DFT results

PBEsol on HSE06 geometries predicts that C on N's site next to C on N's site in Si2N2O (Cmc21) (charge -1, spin 1/2, about C1 symmetry, nucleus: Si with 1 O at 1.64 Å, 2 N at 1.72 to 1.73 Å and 1 C at 1.79 Å, 1.79 Å from the atom with the most spin) has a net spin on the atom (in its Voronoi cell) of 0.020 electrons. r²SCAN on r²SCAN+rVV10 geometries predicts that a Cl atom (bonded to Mo; Cl-Mo 2.26 Å; one of 2 alike) of intact adsorbed MoCl5 on (111) surface of iridium with 25% of its fcc hollows occupied by oxygen in a 2×2 superstructure (coverage 0.98 per nm²) (remark: may be in another magnetic state; at best metastable, as a reacted form is lower; a bond of the surface opens) has a Bader charge of Cl (ground state) of -0.41 e, a Bader charge of Cl (with the core hole, counting its charge) of 0.07 e and an adsorbate's gain of Bader electrons with the core hole (which overstates the charge transfer) of 0.82.